First-principles data

With rev-vdW-DF2, we obtain for (CH3)3CNH2* → CH3C(CH2)(CH3)NH2* + H* on Cp-precovered Mo(110) (2.3 Cp/nm²) (slab cell with a surface area of 1.75 nm²) (remark: this method missed its lab check on clean surfaces' barriers; the clean surface's cell may differ in width) a change in transition-state energy from the clean surface, with both energies relative to the gas of 0.38 eV.

With HSE06 on r2SCAN geometries, we obtain for the recoil ejection of F from the surface of fluorinated bixbyite In2O3(111), with 10.1 F per nm² (F knocked outward at 0° to the surface normal, no atom higher, 1 F-In bond to the substrate, 1.78 nm² supercell at 0 K) (remark: not checked against measurements) a neutral F removal energy at frozen geometry of 4.25 eV.

Calculations on the etch step (*Ge)3GeH + MeOH(g) → (*Ge)3Ge(OCH3) + H2(g) (MeOH replacing H) on (111)-oriented germanium in which every top surface atom carries one H atom (A_cell = 1.25 nm²) with r2SCAN+rVV10 yield an out-of-plane dipole change per cell at the transition state (relative to the surface before reaction, positive outwards) of 0.12 e Å, a TS Hirshfeld charge (reacting Ge atom) of 0.15 e, a TS Hirshfeld charge (reacting O atom) of -0.16 e and a Δμ⊥ per cell (outward positive, post-step minus pre-step surface, any gas product gone) of 0.01 e Å.

With LAK on r2SCAN geometries, we obtain for a Ga atom (neighbours O at 1.82, 1.84 and 1.88 Å; nearest metal Zn at 3.02 Å; 1.88 Å from the defect) with the most spin in its sphere at an O vacancy holding one H (charge 0; as H on metal; the missing O was bonded to 1 Ga and 2 Zn; nearest metals Zn at 1.7 Å, Ga at 1.9 Å, Zn at 2.3 Å, Zn at 3.2 Å and Zn at 3.4 Å) in amorphous Ga-Zn mixed oxide with a molar Ga-to-Zn ratio of 1:2 (remark: a learned potential made the glass; it may ionize in a larger cell; this form is never the stable one in HSE06) a s-projected atomic spin population (PAW sphere) of 0.108 electrons, a p-electron spin moment of the atom within its PAW sphere of 0.110 electrons and a d contribution to the atomic spin moment inside the PAW sphere of 0.003 electrons.